Task: estimate the r²SCAN+rVV10 result for LiCaSb in Pnma, #62.
Answer: magnetic moment 0.00 μB per atom